First-principles data

r²SCAN gives a Zn atom (bonded to 4 O; 3.84 Å from the defect) at an O vacancy (charge 0; the missing O was bonded to 1 Ga and 2 Zn; nearest metals Zn at 1.6 Å, Ga at 1.7 Å, Zn at 1.8 Å, Zn at 2.7 Å and Zn at 3.3 Å) in amorphous InGaZnO4 (a-InGaZnO4) (remark: such values missed their lab check; a learned potential made the glass) a ⁶⁷Zn quadrupole coupling constant (C_Q) of 23.7 MHz and an asymmetry parameter η of the electric field gradient tensor of 0.57.